Calculated properties

α-cristobalite SiO$_2$(101) surface with 4.9 single silanol groups per nm², band of the scissor of CH2 bonded to C and O (3 modes per cell) at the reacting site after the step O-H* + Hf(OEt)4 → O-Hf(OEt)3* + EtOH, slab model with a cell area of 1.6 nm² | DFT-PBEsol (remark: not checked against measurements; the product may have lower forms; rough, from few k-points) | IR intensity per cell summed over both in-plane directions: 5.4 km/mol